{"compound": "trigonal platinum diselenide (0001) deposited on orthorhombic AlGaN₂(110) [wurtzite (10-10)]", "method": "r2SCAN+rVV10", "shortest distance across [Å]": 2.56, "interface dipole [eV]": -0.0347}
{"compound": "fcc copper(110) deposited on half-Heusler ZrCoBi(110)", "method": "r2SCAN+rVV10", "shortest distance across [Å]": 2.47, "interface dipole [eV]": 0.772}
{"compound": "β-BeO₂H₂(001) deposited on cubic boron phosphide (100)", "method": "r2SCAN+rVV10", "shortest distance across [Å]": 1.34, "interface dipole [eV]": -0.494}
{"compound": "fcc copper(110) deposited on trigonal lanthanum oxyselenide (0001)", "method": "r2SCAN+rVV10", "shortest distance across [Å]": 1.97, "interface dipole [eV]": 1.71}
{"compound": "hexagonal Ta₂AlC(0001) deposited on cubic cadmium sulfide (111)A", "method": "r2SCAN+rVV10", "shortest distance across [Å]": 2.47, "interface dipole [eV]": 0.913}
{"compound": "α-Ta(110) deposited on rhombohedral lanthanum aluminate (101̄4)", "method": "r2SCAN+rVV10", "shortest distance across [Å]": 1.98, "interface dipole [eV]": 1.89}
{"compound": "orthorhombic V₃B₄(110) deposited on zinc-blende beryllium telluride (110)", "method": "r2SCAN+rVV10", "shortest distance across [Å]": 1.91, "interface dipole [eV]": 0.411}
{"compound": "face-centered cubic silver(100) deposited on cubic lead sulfide (100)", "method": "r2SCAN+rVV10", "shortest distance across [Å]": 2.69, "interface dipole [eV]": 0.528}
{"compound": "fcc copper(100) deposited on tetragonal barium tritelluride (001)", "method": "r2SCAN+rVV10", "shortest distance across [Å]": 2.50, "interface dipole [eV]": -0.515}
{"compound": "tetragonal manganese aluminum (101) deposited on tetragonal zinc cyanamide (100)", "method": "r2SCAN+rVV10", "shortest distance across [Å]": 1.95, "interface dipole [eV]": 0.298}
{"compound": "hexagonal terbium(0001) deposited on rhombohedral bismuth selenide (0001)", "method": "r2SCAN+rVV10", "shortest distance across [Å]": 2.67, "interface dipole [eV]": -1.46}
{"compound": "hexagonal zirconium diboride (101̄1) deposited on monoclinic niobium diarsenide (001), coincidence cell 3", "method": "r2SCAN+rVV10", "shortest distance across [Å]": 2.14, "contact potential [eV]": 0.0527}